Calculated properties

InGaZnO4 quenched into the amorphous state at 3 K ps⁻¹, O atom (bonded to 2 In and 1 Zn; 3.36 Å from the defect) at an O vacancy (charge +2; the missing O was bonded to 1 In and 2 Ga; nearest metals Ga at 2.4 Å, Zn at 2.7 Å, Ga at 2.7 Å, In at 2.8 Å and Zn at 2.8 Å) / r²SCAN (remark: not checked against measurements; a learned potential made the glass; without the cell's charged background, about 0.2 eV higher per unit of positive charge; with the core hole its sign may differ) / initial-state O 1s binding-energy shift (relative to its element's mean in the defect-free film): -0.48 eV / initial-state O 1s binding-energy shift (relative to the same atom without the defect): 0.01 eV